Computed values

| Compound | Case | Method | Remark | Result |
|---|---|---|---|---|
| beta-SiC | La atom occupying a Si lattice site, charge -1, defect conc. 1E20 cm-3, w/o free-carrier scattering | PBEsol (partly with r2SCAN force constants) + T-matrix and Boltzmann transport | the same calculation in r2SCAN missed its lab check on dopants that give free carriers; may not be converged in the phonon mesh; from a small supercell, whose images affect the defect strongly | κL (300 K, defect mass perturbation only) 183 W/m-K |
| Ru(0001), with a quarter layer of O in hcp hollows (2×2) | surface O atom (bonded to 3 Ru, and to Mo of the adsorbate; 0.1 Å above the adsorbate-free surface's top heavy atom) beside reacted MoOCl4 (split into Cl3MoO (on O and Ru) and Cl (on Ru)), coverage 0.99 per nm² | r2SCAN on r2SCAN+rVV10 geometries | other products may be lower | ground-state partial charge on O from Bader analysis -0.95 e; final-state Bader charge of O, including the core-hole charge -0.69 e |